Calculated properties

Task: estimate the rev-vdW-DF2 result for Mn(C11H12N)(CO)3(s) (crystalline molecular solid, P-1 symmetry, primitive-cell Z = 2).
Answer: mean r(Mn–C) 2.035 Å, smallest intermolecular C–C separation 3.26 Å, shortest intermolecular O···H distance 2.45 Å, shortest intermolecular C···H distance 2.88 Å and shortest intermolecular Mn···N distance 4.20 Å